Calculated properties

Compound  Symmetry  Method  Remark  Net magnetic moment [μB/atom]
EuBaLi2Sb2  P-3m1  r2SCAN  -  1.2
V2SCl2  R3m  r2SCAN  -  0.0
antifluorite potassium selenide  Fm-3m  r2SCAN+rVV10  -  0.0
Zn4Cu3Pt  I4/mmm  r2SCAN  -  0.0
Mn2Ca3Na5Se10  C2/m  r2SCAN  the magnetic order is undecided  0.3
SrPdPb  P-62m  r2SCAN  -  0.0
Tl2Pb3Se4  C2/m  r2SCAN+rVV10  -  0.0
FeCe2Sb4  P-4m2  r2SCAN  -  0.0
ordered NiSb0.5P1.5  Pc  r2SCAN  -  0.0
CdPoO3  Cc  r2SCAN+rVV10  -  0.0
Bi3OF7  Cm  HSE06  -  0.0
PaLuO4  C2/m  r2SCAN  -  0.0
Hg4PbF6  P4/nmm  r2SCAN  -  0.0
Mo2KOF5  I222  r2SCAN  -  0.0
magnesium arsenide  P-4m2  BEEF-vdW  -  0.0
sodium niobium oxide  R-3c  r2SCAN  -  0.0
Ir2CaAs2  P4/nmm  r2SCAN+rVV10  -  0.0
K4Mn3F12  Cmmm  PBE  -  0.0
B1 zirconium monocarbide  -  r2SCAN  -  0.0
SnReCl8  P2  r2SCAN+rVV10  -  0.0
TaTi2S6  P-31m  r2SCAN+rVV10  -  0.0
Cr2BiAgO6  R3  r2SCAN  -  0.4
Sc3NiCuSi  Cmcm  r2SCAN  -  0.0
MoPtSi  P-62m  PBE  -  0.0
AuHgSI  P21/m  r2SCAN+D4  -  0.0
AlIrSc2  Fm-3m  PBE  -  0.0
Be2Ni  Fddd  PBE  -  0.0
iodine bromide  Cmcm  optB86b-vdW  -  0.0
FeNbTe2  Pmna  r2SCAN+rVV10  the magnetic order is undecided  0.5
Zn3V  P4/mmm  r2SCAN  -  0.0
Sn4Rh  P4/mmm  r2SCAN  -  0.0
ThMnF6  Pmn21  r2SCAN+U  -  0.0